| Crystal | Symmetry | Case | Functional | Remark | Magnetic moment [μB per atom] |
|---|---|---|---|---|---|
| Al3FeMn2 | P4/mmm, tetragonal | - | vdW-DF | - | 0.69 |
| PtFeO2 | R-3m | - | TM | - | 0.91 |
| DyAgSi | P-62m | - | HSE12s | - | 1.68 |
| Sr2FeO3 | Immm | (001) surface, 12.4 Å film | r2SCAN+rVV10 | - | 0.63 |
| Co2Fe(110) surface | C2/m, monoclinic | 3.4 Å thin film | DFT (PBEsol) | - | 2.18 |
| Sr2FeTaO6 | P21/c | (010) surface, 8.4 Å film | HSE06 hybrid DFT | not the ground state | 0.50 |
| Fe2YBSi(100) surface | I4mm, tetragonal | 7.4 Å thin film | DFT-LDA | - | 0.62 |
| VWO4(010) surface | Pbcn, orthorhombic | 16.6 Å thin film | DFT (PBEsol) | not the ground state | 0.29 |
| Cu2UGe2(100) surface | I4/mmm, tetragonal | 4.0 Å thin film | HSE12 | - | 0.64 |
| NiK2O2(110) surface | I4/mmm, tetragonal | 5.5 Å thin film | LDA+U | - | 0.40 |
| half-Heusler PtTbSb(110) surface | - | 4.6 Å thin film | r2SCAN meta-GGA | doubtful: the cell isn't fully relaxed | 1.98 |
| GaCuMn | P-6m2, hexagonal | - | HSE06 hybrid DFT | - | 1.28 |